Computed values

[transition-state theory on rev-vdW-DF2//r2SCAN+rVV10] bare Ru(0001), bis(cyclopentadienyl)dimethylhafnium adsorbed on a full inhibitor layer of bis(dimethylamino)dimethylsilane (bound by SiMe2(NMe2)2 → SiC6H17N2* + ½ H2; 1.9 per nm²), 1.57 nm² cell, gas at 10 Pa (remark: not checked against measurements; with estimated vibrations): log10(equilibrium coverage) of the molecularly adsorbed species at 250 °C, as a fraction of sites and with reactions neglected = -9.3
[transition-state theory on optB88-vdW//r2SCAN+rVV10] pristine W(110), HfCl4 adsorbed on a full inhibitor layer of imidazole (bound by imidazole → C3H3N2* + ½ H2; 6.1 per nm²), less one molecule per cell,, supercell area 1.48 nm², p_gas = 10 Pa (remark: not checked against measurements; the inhibitors move aside, over an unknown barrier; with estimated vibrations): log10(equilibrium coverage) of the molecularly adsorbed species at 250 °C, as a fraction of sites and with reactions neglected = -2.5
[transition-state theory on rev-vdW-DF2//r2SCAN+rVV10] TiN (100), bare, Mo(CO)6 adsorbed on a full inhibitor layer of thiophene (bound by thiophene → C4H3S* + ½ H2; 3.9 per nm²), supercell area 1.78 nm², p_gas = 10 Pa (remark: not checked against measurements; its electronic state is in doubt; with estimated vibrations): log10(equilibrium coverage) of the molecularly adsorbed species at 250 °C, as a fraction of sites and with reactions neglected = -9.7
[transition-state theory on r2SCAN+rVV10] pristine Cu(111), H2 adsorbed on a full inhibitor layer of butyl(dimethylamino)dimethylsilane (bound by SiMe2(nBu)(NMe2) → SiC8H20N* + ½ H2; 1.3 per nm²), supercell area 1.48 nm², p_gas = 10 Pa (remark: this method missed its lab check on layers' densities and losses): log10(equilibrium coverage) of the molecularly adsorbed species at 250 °C, as a fraction of sites and with reactions neglected = -7.5